Compound & Symmetry & System & Method & (0/+1) CTL above the VBM [eV] & (0/+1) CTL below the CBM [eV] & (-1/0) CTL above the VBM [eV] & (-1/0) CTL below the CBM [eV] & (-2/-1) CTL above the VBM [eV] & (-2/-1) CTL below the CBM [eV] \\
\hline
Zn2Si2As3P & C2 & As vacancy, site 4c at 0.25 0.76 0.26 & HSE06 hybrid DFT & 0.63 & 1.16 & 0.73 & 1.06 & 1.64 & 0.15 \\